Calculated properties

Within r2SCANh, cubic Fr₂MoAgBr₆ (Fm3̄m) is found to have a net magnetic moment μ of 0.30 Bohr magnetons per atom.
Within r2SCAN+SOC, orthorhombic Sr₂CaAu (Amm2) is found to have a calculated energy band gap of 0.00 eV.